First-principles data

Formula; Symmetry; Case; Functional; Density of states within about 0.4 eV of the Fermi level [states/eV per atom]
Ca2In3Rh; R-3m; neutral In antisite on the Rh site, cell size N_atoms = 24; DFT-r2SCAN; 0.449